First-principles data

Compound, Symmetry, Case, Functional, Remark, Result
monoclinic HfO2, P21/c, "interstitial Ru, charge +1, spin 1/2, about Ci symmetry, nucleus: O with 1 Ru at 2.06 Å and 3 Hf at 2.10 to 2.20 Å, 2.06 Å from the atom with the most spin, mean of 2 alike", r²SCAN on HSE06 geometries, in a test radical the isotropic part was over 25% off the all-electron value, isotropic ¹⁷O hyperfine coupling a -3.36 MHz; axial ¹⁷O hyperfine coupling b (A∥ = a + 2b) -3.00 MHz
monoclinic zirconium(IV) oxide, -, "H(i) center, charge 0, spin 1/2, about C1 symmetry, nucleus: O with 4 Zr at 2.15 to 2.26 Å, 3.88 Å from the atom with the most spin", PBEsol on HSE06 geometries, this charge is never the stable one, isotropic ¹⁷O hyperfine coupling a 0.21 MHz; axial ¹⁷O hyperfine coupling b (A∥ = a + 2b) -2.75 MHz; quadrupole coupling eQVzz/h of ¹⁷O -0.54 MHz; net spin on the atom (in its Voronoi cell) 0.030 electrons
beta-Ga2O3, C2/m, "N on O's site next to a vacancy of Ga, charge +3, spin 1/2, on the Ga site with 4 O at a mean 1.84 Å and the O site with 3 Ga at a mean 1.91 Å, about Cs symmetry, nucleus: O with 1 N at 1.33 Å and 1 Ga at 1.98 Å, 1.33 Å from the atom with the most spin, mean of 2 alike", PBEsol on HSE06 geometries, -, isotropic ¹⁷O hyperfine coupling a -23.1 MHz; axial ¹⁷O hyperfine coupling b (A∥ = a + 2b) -27.5 MHz; quadrupole coupling eQVzz/h of ¹⁷O -13.8 MHz; net spin on the atom (in its Voronoi cell) 0.156 electrons
alpha-quartz silicon(IV) oxide, P3_221, "F(O)-V(O), charge 0, spin 1/2, about C1 symmetry, nucleus: O with 2 Si at 1.61 Å, 3.47 Å from the atom with the most spin", r²SCAN on HSE06 geometries, in a test radical the isotropic part was over 25% off the all-electron value, isotropic ¹⁷O hyperfine coupling a -12.8 MHz; axial ¹⁷O hyperfine coupling b (A∥ = a + 2b) -3.29 MHz
MgO, Fm-3m, "vacancy of Mg, charge -1, spin 1/2, about C4v symmetry, nucleus: O with 5 Mg at 1.99 to 2.06 Å, 3.06 Å from the atom with the most spin, mean of 4 alike", PBEsol on HSE06 geometries, "HSE06, which gave the structure, may spread the hole too far", isotropic ¹⁷O hyperfine coupling a -1.89 MHz; axial ¹⁷O hyperfine coupling b (A∥ = a + 2b) -8.06 MHz; quadrupole coupling eQVzz/h of ¹⁷O 0.96 MHz; net spin on the atom (in its Voronoi cell) 0.053 electrons
B4 zinc monoxide, -, "Sb(Zn) center, charge +2, spin 1/2, about C3v symmetry, nucleus: O with 4 Zn at 1.97 to 2.05 Å, 3.11 Å from the atom with the most spin", DD-PBE0 on HSE06 geometries, this charge is never the stable one, isotropic ¹⁷O hyperfine coupling a -11.7 MHz; axial ¹⁷O hyperfine coupling b (A∥ = a + 2b) -2.62 MHz; quadrupole coupling eQVzz/h of ¹⁷O 0.38 MHz; net spin on the atom (in its Voronoi cell) 0.017 electrons
α-aluminum(III) oxide, R-3c, "Zr(Al) center, charge 0, spin 1/2, about C1 symmetry, nucleus: O with 3 Al at 1.82 to 1.94 Å and 1 Zr at 2.09 Å, 2.09 Å from the atom with the most spin", r²SCAN on HSE06 geometries, in a test radical the isotropic part was over 25% off the all-electron value, isotropic ¹⁷O hyperfine coupling a -5.03 MHz; axial ¹⁷O hyperfine coupling b (A∥ = a + 2b) -5.37 MHz
anatase TiO2, I41/amd, "Sn on Ti's site, charge +1, spin 1/2, about C2v symmetry, nucleus: O with 3 Ti at 1.92 to 1.99 Å, 2.71 Å from the atom with the most spin, mean of 4 alike", r²SCAN on HSE06 geometries, in a test radical the isotropic part was over 25% off the all-electron value, isotropic ¹⁷O hyperfine coupling a -11.5 MHz; axial ¹⁷O hyperfine coupling b (A∥ = a + 2b) -9.23 MHz